Calculated properties

Compound & System & Method & Remark & Defect–wall interaction energy, with attraction counted as positive [eV] \\
\hline
V_O at the 180° (100) domain wall in orthorhombic Pca2_1 HfO2 & with the tetragonal pattern kept and the polar layers in register, charge +1, defect at (0.25, 0.75, 0.25) of the non-polar parent's cell, 3-fold O site, one defect per 51 Å² of wall & PBEsol on r2SCAN+rVV10 geometries & not checked against measurements; the wall slides freely from some places; the fixed cell favours places midway through a step; uncorrected for its images' field, which can attract the wall & 0.195 \\
paired Gd_Hf and V_O at the 180° DW on (100) in o-Hf0.5Zr0.5O2 (Pca2_1) & with the tetragonal pattern reversed and the polar layers in register, cations ordered in planes that alternate along c, charge +1, defect at (0, 0, 0) and (0.25, -0.25, 0.25) of the non-polar parent's cell, 3-fold O site, one defect per 51 Å² of wall & r2SCAN+rVV10 & not checked against measurements; the wall slides freely from some places; uncorrected for its images' field, which can attract the wall & 1.319 \\
Al vacancy at the 180° domain wall on (21-30) in wurtzite AlN & an IDB* with a kink every 2½ cells, whose step moves those kinks, charge -3, one defect per 123 Å² of wall & LDA on r2SCAN+rVV10 geometries & not checked against measurements; the wall is held partway through a step, so it depends on the defects' spacing; uncorrected for its images' field, which can attract the wall & 0.794 \\
paired Al_Zr and V_O at the 180° DW on (010) in o-ZrO2 (Pca2_1) & with the tetragonal pattern kept and the polar layers in register, charge +1, defect at (0, 0, 0) and (0.25, -0.25, -0.25) of the non-polar parent's cell, 3-fold O site, one defect per 54 Å² of wall & PBEsol on r2SCAN+rVV10 geometries & not checked against measurements; the wall slides freely from some places; uncorrected for its images' field, which can attract the wall & 0.199 \\
Ba in place of Al at the 180° domain wall on (11-20) in wurtzite AlN & the armchair inversion boundary, charge -1, one defect per 107 Å² of wall & HSE06 on r2SCAN+rVV10 geometries & not checked against measurements; a deeper place may be missing; uncorrected for its images' field, which can attract the wall & 0.074 \\